| compound | space group | case | theory | remark | result |
|---|---|---|---|---|---|
| V_O near the SiO2/Si(001) interface | - | 0.1 Å into the Si from interface 1, total charge 0, reaction: Si-Si + HCl → Si-Cl + H-Si | HISS | one path at one site in one model; not checked against measurements | ETS − EIS 1.32 eV; reverse barrier 1.06 eV; energy difference between final and initial states, E_f − Ei 0.25 eV |
| dissociation of adsorbed Mo(N(CH3)2)3(NH3) into adsorbed Mo(N(CH3)2)3(NH2) and adsorbed H on Mo/N-terminated β-Mo2N(001) | - | - | r2SCAN+rVV10//rev-vdW-DF2 | the same calculation in rev-vdW-DF2 missed its lab check; may include the slab's own magnetism; the barrier may be too low, as DFT didn't follow the whole path | activation energy from the adsorbed reactant 0.82 eV |
| β-Ga2O3 | - | Hg_Ga, charge 0, spin 1/2, on the Ga site with 6 O at a mean 2.00 Å, about C1 symmetry, nucleus: O with 3 Ga at 1.87 to 2.10 Å and 1 Hg at 2.23 Å, 2.23 Å from the atom with the most spin | HSE06 | - | ¹⁷O principal hyperfine coupling constant (smallest in magnitude) -16.1 MHz; intermediate-magnitude principal value of the ¹⁷O hyperfine tensor -16.2 MHz; oxygen-17 hyperfine interaction tensor eigenvalue farthest from zero -89.3 MHz; A_iso^core(¹⁷O) 20.7 MHz |
| GaN(0001), with three Cl for every four top Ga atoms | - | one impact of a neutral 35 eV Ar atom, incident along the normal, on a line that passes 1.42 Å from Cl 1.8 Å above the top and 0.16 Å from Ga 0.1 Å below the top, slab at 0 K | r2SCAN molecular dynamics | not checked against measurements; one trajectory, not a mean | θ_out of reflected Ar w.r.t. the surface normal 23 °; scattering angle θ of reflected argon (from the direction of incidence) 157 °; exit angle of the Cl ejected from the front (from the normal) 44 degrees |
| Ni | Fm-3m | isolated 0.8 nm thick (111) slab, 4 atomic layers thick, [1-21] transport direction, T = 300 K | RPBE on rescaled PBEsol geometries | not checked against measurements | width-normalized ballistic conductance 14.8 G₀/nm; ballistic Landauer conductance per cross-sectional area G/A 1.39 ×10¹⁵ S/m²; specific ballistic conductance (G/A) divided by its bulk value 0.805; relative conductivity σ/σ_bulk (constant-τ approximation, same τ for both) 0.894; ratio of majority-spin to total ballistic conductance 35 % |
| MgO | - | Ga_Mg–H_i complex, charge +1, spin 1/2, about C4v symmetry, nucleus: Mg with 6 O at 2.08 to 2.12 Å, 4.46 Å from the atom with the most spin, mean of 4 alike | r2SCAN on HSE06 geometries | this charge is never the stable one; the isotropic part lacks core polarization | ²⁵Mg isotropic hyperfine coupling constant -3.48 MHz; axial component b of the ²⁵Mg hyperfine tensor (A∥ = A_iso + 2b) -0.30 MHz |
| MoN | Pnma | He at a vacancy trap on the Mo sublattice, He adjacent to 6 N and 4 Mo, E_f(vacancy) included, reference states: He gas for the solute, pure Mo for the removed atom | PBEsol on rescaled r2SCAN geometries | not checked against measurements; the defect's cell may have distorted, which slightly raises its energy | energy of solution ΔE_sol (ZPE not included) 2.51 eV; energy of solution corrected for zero-point vibrations using r2SCAN frequencies 2.62 eV |
| rutile SnO2 | - | Sb_i, at the energy minimum of the migration path | HSE06 | not checked against measurements | relaxation volume in charge state +3 with the Fermi level at the valence band maximum 24.6 Å³; relaxation volume in charge state +3 with the Fermi level at the conduction band minimum 51.0 Å³ |
| amorphous 1:3:6 indium-gallium-zinc oxide | - | O atom (bonded to 1 Ga and 2 Zn; 2.46 Å from the defect) at an O vacancy holding one H (charge -1; as H on metal; the missing O was bonded to 1 In, 1 Ga and 2 Zn; nearest metals Zn at 1.5 Å, Ga at 1.7 Å, Zn at 2.0 Å, In at 2.6 Å and Ga at 3.5 Å) | HSE06 on r2SCAN geometries | such values missed their lab check; a learned potential made the glass; metals trap two of the electrons, and in HSE06 such forms are almost never as stable as charge +1 | ¹⁷O quadrupole coupling C_Q (eQV_zz/h) 6.26 MHz |
| uncovered (111) face of copper | - | F atom (bonded to 3 Cu of the surface) of the adsorbed product of the step MoF6 → MoF5* + F*, at a coverage of 1.14/nm² | RPBE ΔSCF on r2SCAN+rVV10 geometries | its lab check passed, but had no case like this; may be in another magnetic state; the product may have lower forms | F 1s core-level binding energy relative to EF (calibrated against one experimental peak) 682.77 eV |
| the gas-phase ligand exchange TaH2(CH3O)3 + SiH4 → TaH3(CH3O)2 + SiH3OCH3 | - | - | PW6B95-D3(BJ)//ωB97X-D3(BJ) | not checked against measurements | heat of reaction ΔH at 298 K 63.0 kJ/mol |
| unsaturated Si bond on an Si atom bonded to one Ge, one O and one Si near the interface of HfO2/SiO2 on Si0.5Ge0.5(001) with the in-plane lattice constant of Si | - | 0.4 Å into the Si0.5Ge0.5 from interface 4, the lower (001) face of Si0.5Ge0.5 against SiO2, total charge 0, reaction: Si-H + HF → Si-F + H2 | HSE06 | one path at one site in one model; an end point may not be fully relaxed; not checked against measurements | ETS − EIS 1.69 eV; reverse barrier 2.59 eV; energy difference between final and initial states, E_f − Ei -0.90 eV |